First-principles data

GGA-PBEsol predicts that a zinc-on-iron substitution in FeMnSi2 in P4/mmm (1-in-8 replacement) has a mean density of states in a window of roughly ±0.4 eV centred on EF of 0.682 states/eV per atom. r²SCAN predicts that neutral indium on the gallium site (site 3 of 3) in SnGa4In3Ba2 in P-4m2 (supercell size: 30 atoms) has a mean density of states in a window of roughly ±0.4 eV centred on EF of 0.311 states/eV per atom. GGA-PBEsol predicts that an oxygen-on-nitrogen substitution in Zr4ScN4 in I4/m (1-in-16 replacement) has a mean density of states in a window of roughly ±0.4 eV centred on EF of 0.373 states/eV per atom. MS2 predicts that AlGa4Rh in I4/mcm has a mean density of states in a window of roughly ±0.4 eV centred on EF of 0.352 states/eV per atom. MS-B86bl predicts that a barium-on-strontium substitution in Pt3SrP in C2/m (1-in-6 replacement) (remark: doubtful: the cells may differ in a second way, such as a distortion that only some of them made, so their differences needn't come from the stated change) has a mean density of states in a window of roughly ±0.4 eV centred on EF of 0.352 states/eV per atom. r2SCAN+rVV10 gives Al substituting for In (12-fold site) in Ca3In4Ge2 in P31m (1 in 12) a mean density of states in a window of roughly ±0.4 eV centred on EF of 0.338 states/eV per atom. GGA-PBEsol gives a copper-on-cobalt substitution in CoFe5 in P4/mmm (1-in-4 replacement) a mean density of states in a window of roughly ±0.4 eV centred on EF of 0.865 states/eV per atom, a spin polarization near the Fermi level of 5.18 %, a total spin moment per cell of 52.34 Bohr magnetons and a largest on-site spin moment of 2.543 Bohr magnetons. OFR2 predicts that a zirconium-on-niobium substitution in Ru3Nb2Ca in P4/mmm (1-in-8 replacement) has a mean density of states in a window of roughly ±0.4 eV centred on EF of 0.492 states/eV per atom. GGA-PBEsol predicts that AuPtCa2 in Fm-3m has a mean density of states in a window of roughly ±0.4 eV centred on EF of 0.451 states/eV per atom. r²SCAN predicts that a neutral carbon vacancy defect (site 2 of 2) in Ge3C2 in Imm2 (supercell size: 30 atoms) has a mean density of states in a window of roughly ±0.4 eV centred on EF of 0.128 states/eV per atom. HSE predicts that Ti6NO in R-3 has a mean density of states in a window of roughly ±0.4 eV centred on EF of 0.380 states/eV per atom. OFR2 predicts that Al3Ir2Ca2 in C2/m has a mean density of states in a window of roughly ±0.4 eV centred on EF of 0.468 states/eV per atom. GGA-PBEsol gives a vanadium-on-tungsten substitution (7-fold site) in W2MoO8 in Amm2 (1-in-6 replacement) a mean density of states in a window of roughly ±0.4 eV centred on EF of 0.257 states/eV per atom. HSE gives Ge substituting for Pt in Pt2Si3 in P63/mmc (1 in 12) a mean density of states in a window of roughly ±0.4 eV centred on EF of 0.215 states/eV per atom. GGA-PBEsol predicts that a neutral lanthanum vacancy defect (next to 4 S, 1 Se and 4 Te) in a sheet of ordered LaSe0.5S0.5Te2 (supercell size: 32 atoms) has a mean density of states in a window of roughly ±0.4 eV centred on EF of 0.385 states/eV per atom. HSE predicts that a neutral zinc vacancy defect (site 1 of 3) in AlZn4Sr2Ge3 in P-4m2 (supercell size: 30 atoms) has a mean density of states in a window of roughly ±0.4 eV centred on EF of 0.236 states/eV per atom. HSE predicts that a neutral Ca vacancy in CaPtN in P42/mmc (24-atom cell) (remark: doubtful) has a mean density of states in a window of roughly ±0.4 eV centred on EF of 0.261 states/eV per atom. GGA-PBEsol gives a neutral nitrogen vacancy defect (next to 3 Cr and 3 Nb) in CrMoNb2N4 in Pm (supercell size: 32 atoms) a mean density of states in a window of roughly ±0.4 eV centred on EF of 0.423 states/eV per atom, a spin polarization near the Fermi level of 4.21 %, a total spin moment per cell of 0.765 Bohr magnetons and a largest on-site spin moment of 1.720 Bohr magnetons. GGA-PBEsol predicts that As substituting for Sb in In4N2PSb in Amm2 (1 in 4) has a mean density of states in a window of roughly ±0.4 eV centred on EF of 0.182 states/eV per atom. r2SCAN+D3(BJ) gives a neutral selenium vacancy defect in MoTaS3Se in R3m (supercell size: 24 atoms) (remark: doubtful: the cells may differ in a second way, such as a distortion that only some of them made, so their differences needn't come from the stated change) a mean density of states in a window of roughly ±0.4 eV centred on EF of 0.428 states/eV per atom. vdW-DF2 predicts that a gold-on-silver substitution in Cu7Ag in Fmmm (1-in-4 replacement) has a mean density of states in a window of roughly ±0.4 eV centred on EF of 0.311 states/eV per atom. HSE gives SnGe7C2 in I-4m2 a mean density of states in a window of roughly ±0.4 eV centred on EF of 0.174 states/eV per atom. r²SCAN gives a selenium-on-oxygen substitution in Zr3O in R-3c (1-in-8 replacement) a mean density of states in a window of roughly ±0.4 eV centred on EF of 0.586 states/eV per atom. r²SCAN gives Al4Au3La2Ge in P-4m2 a mean density of states in a window of roughly ±0.4 eV centred on EF of 0.378 states/eV per atom.